compound & method & remark & result & observed \\
\hline
CdTe(100)/Te(101̄0) interface & r²SCAN+rVV10 & this method missed its lab check & valence band discontinuity ΔEv (positive if higher in CdTe) -0.08 eV; conduction band discontinuity ΔEc (positive if higher in CdTe) 0.69 eV & the interface of Te with CdTe: valence band offset 0.27 eV (in size, UPS) \\
SrCaGe(001)/SiC₂N₄(111) interface & r²SCAN+rVV10 with HSE06 band edges & - & valence band discontinuity ΔEv (positive if higher in SrCaGe) 4.12 eV; conduction band discontinuity ΔEc (positive if higher in SrCaGe) -0.59 eV & - \\
GdGaO₃(001)/Rb₂PtS₂(001) interface & r²SCAN+rVV10 with HSE06 band edges & 4f levels left out & valence band discontinuity ΔEv (positive if higher in GdGaO₃) -4.08 eV; conduction band discontinuity ΔEc (positive if higher in GdGaO₃) -0.67 eV & - \\
Pm-3m SrTiO3(100) on Fm-3m GeTe(100) & r²SCAN+rVV10 with HSE06 band edges & - & valence band discontinuity ΔEv (positive if higher in SrTiO₃) -2.39 eV; conduction band discontinuity ΔEc (positive if higher in SrTiO₃) 0.66 eV & - \\
rhombohedral MoS₂(0001)/SrIn₂O₄(100) interface & r²SCAN+rVV10 with HSE06 band edges & - & valence band discontinuity ΔEv (positive if higher in MoS₂) 0.87 eV; conduction band discontinuity ΔEc (positive if higher in MoS₂) -1.21 eV & - \\
F-43m ZnTe(111)B on R-3c Ga2O3(0001) & r²SCAN+rVV10 with HSE06 band edges & - & valence band discontinuity ΔEv (positive if higher in ZnTe) 2.26 eV; conduction band discontinuity ΔEc (positive if higher in ZnTe) -0.34 eV & - \\
LiI(100)/RuSi(100) interface & r²SCAN+rVV10 with HSE06 band edges & - & valence band discontinuity ΔEv (positive if higher in LiI) -1.62 eV; conduction band discontinuity ΔEc (positive if higher in LiI) 2.65 eV & - \\
Pnnm FeAs2(101) on Fd-3m ZnGa2O4(100) & r²SCAN+rVV10 with HSE06 band edges & - & valence band discontinuity ΔEv (positive if higher in FeAs₂) 3.82 eV; conduction band discontinuity ΔEc (positive if higher in FeAs₂) 0.73 eV & - \\
SiB₃(110)/Ca₄P₂O(110) interface & r²SCAN+rVV10 with HSE06 band edges & - & valence band discontinuity ΔEv (positive if higher in SiB₃) -0.49 eV; conduction band discontinuity ΔEc (positive if higher in SiB₃) -0.34 eV & - \\
K₂Se(110)/Bi₂Al₄O₉(001) interface & r²SCAN+rVV10 with HSE06 band edges & - & valence band discontinuity ΔEv (positive if higher in K₂Se) 1.06 eV; conduction band discontinuity ΔEc (positive if higher in K₂Se) 0.17 eV & - \\
GaAs(110)/CuInS₂(110) interface & r²SCAN+rVV10 & - & valence band discontinuity ΔEv (positive if higher in GaAs) 0.11 eV & - \\
GaAs(110)/cubic HfO₂(110) interface & r²SCAN+rVV10 with HSE06 band edges & - & valence band discontinuity ΔEv (positive if higher in GaAs) 3.17 eV; conduction band discontinuity ΔEc (positive if higher in GaAs) -0.96 eV & the interface of GaAs with HfO2: valence band offset 2.59 eV (GaAs's edge is the higher, film, HR-XPS core-level); the interface of HfO2 with GaAs: conduction band offset 1.9 eV (in size) \\
InP(110)/cubic ZrO₂(110) interface & r²SCAN+rVV10 with HSE06 band edges & - & valence band discontinuity ΔEv (positive if higher in InP) 2.68 eV; conduction band discontinuity ΔEc (positive if higher in InP) -0.93 eV & - \\
cubic HfO₂(111)/KDyS₂(0001) interface & r²SCAN+rVV10 with HSE06 band edges & 4f levels left out & valence band discontinuity ΔEv (positive if higher in HfO₂) -4.80 eV; conduction band discontinuity ΔEc (positive if higher in HfO₂) -2.53 eV & - \\
cubic GaN(110)/Rb₂P₃(001) interface & r²SCAN+rVV10 with HSE06 band edges & - & valence band discontinuity ΔEv (positive if higher in GaN) -2.95 eV; conduction band discontinuity ΔEc (positive if higher in GaN) -1.30 eV & - \\
ZnRh₂O₄(100)/SnSe(010) [Cmcm] interface & r²SCAN+rVV10 with HSE06 band edges & - & valence band discontinuity ΔEv (positive if higher in ZnRh₂O₄) -1.51 eV; conduction band discontinuity ΔEc (positive if higher in ZnRh₂O₄) 0.94 eV & - \\
P63mc CdBr2(0001) [4H polytype] on Fm-3m KCl(110) & r²SCAN+rVV10 with HSE06 band edges & - & valence band discontinuity ΔEv (positive if higher in CdBr₂) -0.74 eV; conduction band discontinuity ΔEc (positive if higher in CdBr₂) -3.44 eV & - \\
CdO(100)/rhombohedral InSe(0001) interface & r²SCAN+rVV10 with HSE06 band edges & - & valence band discontinuity ΔEv (positive if higher in CdO) 0.24 eV; conduction band discontinuity ΔEc (positive if higher in CdO) 0.00 eV & - \\
P-3m1 SrMg2As2(10-11) on P31c Ge3N4(10-10) & r²SCAN+rVV10 with HSE06 band edges & - & valence band discontinuity ΔEv (positive if higher in SrMg₂As₂) 1.83 eV; conduction band discontinuity ΔEc (positive if higher in SrMg₂As₂) -0.14 eV & - \\
BaWO₄(001)/RuAl₂(001) interface & r²SCAN+rVV10 with HSE06 band edges & - & valence band discontinuity ΔEv (positive if higher in BaWO₄) -5.04 eV; conduction band discontinuity ΔEc (positive if higher in BaWO₄) 0.58 eV & - \\
Fddd Ag2SO4(001) on R-3m GeSb2Te4(0001) & r²SCAN+rVV10 with HSE06 band edges & - & valence band discontinuity ΔEv (positive if higher in Ag₂SO₄) -1.60 eV & - \\
Cu₂ZnGeSe₄(001)/LaCuOS(001) interface & r²SCAN+rVV10 with HSE06 band edges & - & valence band discontinuity ΔEv (positive if higher in Cu₂ZnGeSe₄) 0.05 eV; conduction band discontinuity ΔEc (positive if higher in Cu₂ZnGeSe₄) -2.01 eV & - \\
I-42m Ag2BaGeS4(001) on Pm-3m RbCaF3(100) & r²SCAN+rVV10 with HSE06 band edges & - & valence band discontinuity ΔEv (positive if higher in Ag₂BaGeS₄) 5.05 eV; conduction band discontinuity ΔEc (positive if higher in Ag₂BaGeS₄) -2.04 eV & - \\
C2/m AlWO4(20-1) on Pnnm RuSb2(010) & r²SCAN+rVV10 with HSE06 band edges & - & valence band discontinuity ΔEv (positive if higher in AlWO₄) -1.56 eV; conduction band discontinuity ΔEc (positive if higher in AlWO₄) 0.25 eV & - \\